Calculated properties

At the LDA on r²SCAN+rVV10 geometries level, a freestanding (201)-oriented antipolar Pbca ZrO2 thin film with a thickness of 3 cation layers (indices based on a 10.1 × 5.3 × 5.1 Å unit cell, bare surfaces) (remark: not checked against measurements; the film left that phase as it relaxed, and what it became depends on the search) shows a slab energy in excess of the bulk crystal divided by the total area of both surfaces of 1.550 J/m2, an energy above the bulk monoclinic (P21/c) polymorph of 1240.9 meV per cation and an unsigned vacuum potential jump ΔV_vac between opposite faces of 0.00 eV.